DFT results

HSE06 predicts that TiCoAg in I4mm has a volume per atom of 14.4 A^3/atom.
MN15 gives NaCaSb in F-43m a computed electronic band gap of 3.02 eV.
rVV10 gives ZrTa3Si3GeTe4 in Cm an incompressibility of 54 GPa.
optPBE-vdW gives CsK2Au3Bi2 in R-3m a stiffness matrix element C13 of 13.77 GPa, a stiffness matrix element C33 of 35.26 GPa, a stiffness matrix element C44 of 12.78 GPa, a Poisson's ratio (Voigt–Reuss–Hill average) of 0.280, a speed of sound (longitudinal, polycrystalline) of 2.051 km s⁻¹ and a speed of sound (shear waves, polycrystal) of 1.133 km s⁻¹.
mTASK gives Li2TiSe3 in Imm2 (remark: doubtful) a directionally averaged hole effective mass (harmonic mean) of 1.832 m_0.
PET-MAD-S 1.6 (machine-learned potential) predicts that BaIn2Ga2 in I4/mmm (remark: without LO-TO splitting) has a maximum zone-center phonon frequency (no LO-TO splitting) of 205 cm^-1.
r²SCAN gives ordered Ta0.25Nb0.75Mo in Pmmm (remark: without LO-TO splitting) a maximum zone-center phonon frequency (no LO-TO splitting) of 254 cm^-1.
HSE06 predicts that YAgGe2S4 in P2/m (remark: doubtful) has a CBM effective mass of 0.33 m_0.
TM predicts that V5Si in R-3m (on the lattice of Ti5Si) (remark: doubtful: a control may not isolate what it is meant to, or may not be quite as described) has a density of states within about 0.2 eV of the Fermi energy of 1.397 states/eV per atom.
optB86b-vdW predicts that Zr2CdC in P6_3/mmc has a volume per atom of 18.1 A^3/atom.
rev-vdW-DF2 gives ordered Si0.5Ge0.5C in Ama2 a formation energy of 0.85 eV/atom.
TASK predicts that ZrSn2S2Se4 in P3m1 has a computed min. direct gap of 1.641 eV.
rMS-RPBEl predicts that AlB3P2As2 in P3m1 has a computed electronic band gap of 0.00 eV.
r2SCAN+D3(BJ)-ATM predicts that Al4Te3S in Cm has a volume per atom of 29.4 A^3/atom.
BEEF-vdW gives ordered PbS0.25Se0.5Te0.25 in P4/mmm a volume per atom of 31.7 A^3/atom.
HSE06 gives Ta4MoC4 in I4/m an incompressibility of 306 GPa.
LDA gives CuTlTe2 in I-42d (-1.5% biaxial strain in the (001) plane) a wavenumber of the lowest-lying optical phonon at the Brillouin zone centre (negative if imaginary) of 37.73 cm^-1.
PBEsol predicts that Rb2NaKH4 in Cmmm (remark: doubtful) has a CBM effective mass of 0.49 m_0.
HSE06 gives BaSrHf3Se8 in Cm (remark: without LO-TO splitting) a maximum zone-center phonon frequency (no LO-TO splitting) of 215 cm^-1.
PBEsol predicts that Hg2Tl4Cl3F in C222 (remark: doubtful) has a CBM effective mass of 0.33 m_0.
PBEsol predicts that Cd3HgZn3Se7 in R3m (remark: without LO-TO splitting) has a maximum zone-center phonon frequency (no LO-TO splitting) of 231 cm^-1.
PBEsol predicts that BeSe in P4_2/mnm has a volume per atom of 17.8 A^3/atom.
PBEsol predicts that Hf2Ti3NbN6 in P-3m1 has a density of states within about 0.4 eV of the Fermi energy of 0.403 states/eV per atom, a G_VRH of 173.2 GPa, a Young's modulus (Voigt–Reuss–Hill average) of 433.3 GPa, a stiffness matrix element C11 of 499.8 GPa, a stiffness matrix element C12 of 156.2 GPa and a stiffness matrix element C13 of 206.4 GPa.
PBEsol gives NaMg2AlS4 in I-42m a volume per atom of 22.5 A^3/atom.
HSEsol predicts that CrFe4Cu in F-43m has a density of states within about 0.2 eV of the Fermi energy of 0.529 states/eV per atom, a spin polarization near the Fermi level of -45.02 % and a largest on-site spin moment of 3.841 μ_B.
AM05 predicts that Cd5Hg3S8 in P3m1 (remark: doubtful: it includes the strain energy of another functional's geometry) has a formation energy of -0.41 eV/atom.
PBEsol predicts that ordered Mg0.5Cd0.5Te in P-4m2 has a volume per atom of 33.8 A^3/atom.
LDA predicts that MgCdSn2P2As2 in P1 has a computed electronic band gap of 0.30 eV.
PBEsol predicts that TiV2Ir in P4_2/mmc has a ρ(300 K) of 24.8 uOhm cm.
GW (G0W0@HSE06) predicts that Ba2YAsO6 in Fm-3m has a computed electronic band gap of 6.30 eV.
Stillinger-Weber (force field) predicts that Hg5SeTe4 in Imm2 has a volume per atom of 32.5 A^3/atom.
r²SCAN gives ZrVCSi in P-3m1 (in the unit cell of TiVCSi) an e-ph resistivity at 300 K (I ∥ ab) of 19.45 uOhm cm, a 300 K lattice-scattering resistivity along c of 30.81 uOhm cm, an electron-phonon coupling constant λ of 0.330 and an electron mean free path at 300 K of 7.663 nm.